monoclinic Hf5P2Zn2Zr in Cm by PBEsol → mean separation ⟨d⟩ between zirconium and its 4 closest neighbors 2.662 Å, mean separation ⟨d⟩ between hafnium and its 4 closest neighbors 2.627 Å
monoclinic Hf3N4Ti2Zr in Cm by r²SCAN → mean separation ⟨d⟩ between zirconium and its 4 closest neighbors 2.277 Å, mean separation ⟨d⟩ between hafnium and its 4 closest neighbors 2.257 Å